r2SCAN+D3(BJ) run on monoclinic In2Al5GaTe3SeS4 (space group Cm) finished: theoretical bandgap energy = 0.75 eV
HISS run on (1 1 0)-oriented tetragonal Mn-Pd-Cu compound MnPd4Cu4 surface (space group I4/mmm), 11.1 Å thick film finished: theoretical bandgap energy = 0.00 eV
DFT-r2SCAN run on (10-10)-oriented hexagonal magnesium copper phosphide MgCuP surface (space group P63mc), 3.4 Å thick film finished: theoretical bandgap energy = 0.00 eV
optB88-vdW run on Mo5Al3 (space group I4/mcm) finished: theoretical bandgap energy = 0.00 eV
DFT-HSE06 run on (1 0 0)-oriented tetragonal yttrium cobalt germanide YCo2Ge2 surface (space group I4/mmm), 3.9 Å thick film finished: theoretical bandgap energy = 0.00 eV
HSE06@PBE run on monoclinic Al5PSb2As2 (space group Cm) finished: theoretical bandgap energy = 1.44 eV
DFT-HSE06 run on (1 0 0)-oriented triclinic LaSeO3F surface (space group P-1), 9.2 Å thick film finished: theoretical bandgap energy = 5.93 eV
AM05 run on cubic gold tin antimonide AuSnSb (space group F-43m) finished: theoretical bandgap energy = 0.00 eV